Q: What does HSE06 give for PbBi2O6 [P42/mnm]?
A: The calculated electronic band gap is 0.0 eV.
In experiments on PbBi2O6 (phase not stated), the optical gap is 1.92 eV (diffuse reflectance).

Task: estimate the r²SCAN result for Sr2TaN3 [C2/c, no. 15].
Answer: lowest antisite pair formation energy 3.91 eV

Q: What does the study of doping limits (r2SCAN, against HSE06's band edges) give for Mg4Sb2O9 [P-3c1, no. 165]?
A: The EC − EF at the n-type doping limit is 0.13 eV and the p-type doping limit above the VBM is 1.73 eV.

Q: What does r2SCAN+rVV10 give for germanium ditelluride [I-42d, no. 122]?
A: The elongation ratio of the Wulff shape is 1, the flatness of the equilibrium crystal habit is 1.02, the percentage of total facet area from the dominant form in the equilibrium morphology is 89 %, the area-weighted mean surface energy from the Wulff construction is 0.34 J m-2, the energy of formation for a particle 5 nanometres in size is 0.077 eV/atom and the equilibrium morphology sphericity is 0.88.

Task: estimate the r²SCAN result for Fe3Si2O8 [P21/c].
Answer: largest atomic magnetic moment 3.79 μ_B, saturation magnetization 0.00 T and energy of the lowest non-ferromagnetic order relative to the ferromagnetic state -83 meV per magnetic atom

Q: What does r²SCAN give for the Co3CuGa4 (001) surface [Pmmm, no. 47]?
A: The adsorption energy E_ads of O at the r2SCAN level is -0.05 eV.

Q: What does r²SCAN give for Hf2N [Pnnm]?
A: The bulk modulus is 199 GPa.

Task: estimate the HSE06 result for CsK2BS3 [Pmmn, no. 59].
Answer: calculated direct band gap 3.81 eV

Task: estimate the r2SCAN+rVV10 result for Li2WO3(TeO3) [P2_1/c, no. 14] (remark: with most of the surface rearranged).
Answer: elongation ratio of the Wulff shape 1.15, flatness of the equilibrium crystal habit 1.15, percentage of total facet area from the dominant form in the equilibrium morphology 27 %, area-weighted mean surface energy from the Wulff construction 0.73 J m-2, energy of formation for a particle 5 nanometres in size -1.978 eV/atom and equilibrium morphology sphericity 0.935

Task: estimate the r²SCAN result for TaRu2Pt [P4/mmm].
Answer: mean atomic volume 15 Å3/atom

Task: estimate the r²SCAN result for the LuU2O2Se3 (001) surface [I4/mmm, no. 139] (remark: on the Se side of (001), next to Se and U).
Answer: kinetic barrier to dissociative adsorption of H2 gas with the r2SCAN meta-GGA 1.918 eV, adsorption energy ΔE_ads of H2 dissociated into neighboring fragments, calculated with r2SCAN 1.80 eV and H2 dissociation TS energy (r2SCAN) 1.92 eV

Task: estimate the r²SCAN result for cubic Laves phase HfMo2.
Answer: rigidity modulus 71 GPa and Young's modulus E 191 GPa

Task: estimate the r²SCAN result for the (111) surface of LiNiVO4 [P4322] (remark: may be polar).
Answer: surface formation energy 1.2 J m-2

Task: estimate the r²SCAN result for the CoAl2 (110) surface [Fd-3m, no. 227] (no spin).
Answer: surface formation energy 2.0 J m-2

Q: What does r²SCAN give for Pd5Sn3 [Cmmm, no. 65]?
A: The enthalpy of formation is -0.5 eV/atom.

Task: estimate the r²SCAN result for the (001) surface of Ta5C4 [I4/m].
Answer: E_vac − EF 3.6 eV